Calculated properties

Task: estimate the HSE result for ordered ZrTe₁.₅Se₀.₅ (P3̄m1).
Answer: theoretical band gap with spin-orbit coupling 0.00 eV

Q: What does r²SCAN give for MnPd₉Pt₂ (P4/mmm)?
A: The theoretical band gap with spin-orbit coupling is 0.00 eV.

Task: estimate the r2SCAN+rVV10 result for K4BiPu3Se8 (R-3m).
Answer: theoretical band gap with spin-orbit coupling 0.75 eV

Task: estimate the r2SCAN+rVV10 result for RbK3U2Te6 (C2/m).
Answer: theoretical band gap with spin-orbit coupling 0.09 eV